Computed values

α-quartz SiO2(0001) with 9.7 geminal silanols per nm², etch step (*O)2Si(OH)2 + HCOOH(g) → (*O)Si(OCHO)(OH)2 + *OH (HCOOH breaking the Si-O back bond), 1.44 nm² cell
functional: transition-state theory on HSE06-D3(BJ)//r²SCAN+rVV10 with a ωB97M-V cluster correction
remark: r2SCAN+rVV10 missed its lab check on barriers
log₁₀ of the barrier-crossing rate (s⁻¹ per free site) from the gas phase at 25 °C and 1 Torr: -28.8
log₁₀ of the barrier-crossing rate (s⁻¹ per free site) from the gas phase at 250 °C and 1 Torr: -16.4
log₁₀ of the barrier-crossing rate (s⁻¹ per free site) from the gas phase at 600 °C and 1 Torr: -9.7
log₁₀ of the surface reaction rate constant k (s⁻¹) from the adsorbed state at 25 °C: -26.1
log₁₀ of the surface reaction rate constant k (s⁻¹) from the adsorbed state at 250 °C: -10.0
log₁₀ of the surface reaction rate constant k (s⁻¹) from the adsorbed state at 600 °C: -1.5

chlorine-passivated silicon (001) surface with 2×1 periodicity, reaction SiCl2(g) + Cl* → SiCl3* (insertion in a surface bond) at a surface Si atom, 2.36 nm² cell
functional: transition-state theory on RPBE//r²SCAN+rVV10
remark: not checked against measurements
log10 r (r in s⁻¹ per free site), from the gas phase at 1 Torr and 400 °C: -7.0
log10 r (r in s⁻¹ per free site), from the gas phase at 1 Torr and 600 °C: -5.1
log10 r (r in s⁻¹ per free site), from the gas phase at 1 Torr and 800 °C: -3.8
log10 r (r in s⁻¹ per free site), from the gas phase at 1 Torr and 1000 °C: -2.9